crystal & symmetry & method & remark & magnetic moment per atom [μB/atom] \\
\hline
Ag$_{2}$CdSiSe$_{4}$ & I$\bar{4}$2m & DFT (r2SCAN) & - & 0.00 \\
Cu1 Mg1 O2 & Cmme & r2SCAN+U & - & 0.00 \\
La$_{2}$Pd$_{5}$Ga$_{3}$ & P$\bar{4}$m2 & DFT (r2SCAN) & - & 0.00 \\
Lu$_{5}$Co$_{2}$B$_{6}$ & R$\bar{3}$m & DFT (r2SCAN) & - & 0.00 \\
BaLaRh$_{4}$ & F$\bar{4}$3m & DFT (r2SCAN) & - & 0.00 \\
ScNi$_{2}$Ge & Fm$\bar{3}$m & DFT (r2SCAN) & - & 0.00 \\
TeSeBr & P$\bar{1}$ & r2SCAN+rVV10 & - & 0.00 \\
Sb2SeCl & R-3m & r2SCAN+rVV10 & - & 0.00 \\
Pb$_{2}$Pr$_{4}$I$_{3}$ & P$\bar{3}$m1 & rev-vdW-DF2 & 4f moments left out & 0.00 \\
ErMgPd & P$\bar{6}$2m & DFT (r2SCAN) & 4f moments left out & 0.00 \\
AsS$_{2}$ & C2 & DFT (r2SCAN) & - & 0.00 \\
Zr$_{2}$O & P$\bar{3}$m1 & DFT (r2SCAN) & - & 0.00 \\